Simulation summary

KCu2BiCl6 (space group R-3), neutral K vacancy, 40-atom cell, from the pure elements by r²SCAN => E_f 3.7 eV
(110) CaAg2In surface (space group Fm-3m), 7.3 Å thick layer by GGA-PBEsol => WF 3.6 eV